Computed values

r²SCAN+rVV10//rev-vdW-DF2 predicts that the reaction Ru(CH2CHCHCH2)(PhEt)* → Ru(PhEt)* + CH2CHCHCH2* on Ru(10-15) precovered with 1.2 PhEt per nm² (1.69 nm² cell, PhEt: ethylbenzene) (remark: the same calculation in rev-vdW-DF2 missed its lab check on clean surfaces' barriers; an adsorbate's ring lies on the surface, and has nearly left its metal; the barrier may be too high, as the path starts above the reactants' lowest state; the saddle has no imaginary mode on a rigid slab) has a forward barrier Ea,fwd, referenced to the adsorbed reactant of 0.79 eV.

r²SCAN+rVV10//rev-vdW-DF2 gives the reaction Ir(C2H4)2(Cp)* → Ir(C2H4)2* + (Cp)* on Ir(111) precovered with 1.9 (Cp) per nm² (1.61 nm² cell) (remark: the same calculation in rev-vdW-DF2 missed its lab check on clean surfaces' barriers; the layer has a lower arrangement that the search missed; the path may rise further; only an estimate, as no saddle converged) a forward barrier Ea,fwd, referenced to the adsorbed reactant of 1.06 eV.

rev-vdW-DF2 gives scission of surface-bound Rh(CH2CHCH2)3 into surface-bound Rh(CH2CHCH2)2 and CH2CHCH2 on Rh(100) (remark: this method missed its lab check; a bond is so stretched that an adsorbate may be little more than its pieces; the path may not begin at the reactant's pose; it probably has a faster way to split; the saddle is mainly another motion than the bond's breaking; the top lies below the separated reactants or products) a forward barrier Ea,fwd, referenced to the adsorbed reactant of -0.05 eV.

RPBE//rev-vdW-DF2 predicts that CH3OH* → CH3* + OH* on C6H6/Mo(321) (C6H6 precoverage = 1.2 nm⁻²) (surface cell area 1.67 nm²) has a forward barrier Ea,fwd, referenced to the adsorbed reactant of 0.79 eV and a transition-state energy relative to the separately adsorbed products of 2.90 eV.

r²SCAN+rVV10//rev-vdW-DF2 gives the reaction cyclo[C(CH2CH3)CH2CH2CH2CH2]* → cyclo[C(CH2CH3)CH2CH2CH2CH]* + H* on Al/Ru-terminated RuAl(110) (remark: the same calculation in rev-vdW-DF2 missed its lab check; the slab's lower magnetic state isn't used) a forward barrier Ea,fwd, referenced to the adsorbed reactant of 0.01 eV.

optB88-vdW//rev-vdW-DF2 predicts that Cl transfer from adsorbed SiCl3CH2CHCH2 to the Ni/Si-terminated NiSi(010) surface (unit cell with b < a < c) to give SiCl2CH2CHCH2* and Cl* (remark: the same calculation in rev-vdW-DF2 missed its lab check; the saddle is mainly another motion than the bond's breaking) has a forward barrier Ea,fwd, referenced to the adsorbed reactant of 0.52 eV and an apparent activation barrier, referenced to the gas-phase reactant of -1.59 eV.

rev-vdW-DF2 gives the reaction CH3CHCH3* → CH3CHCH2* + H* on Al/Cu-terminated θ-CuAl2(101) (remark: this method missed its lab check) a forward barrier Ea,fwd, referenced to the adsorbed reactant of 1.44 eV.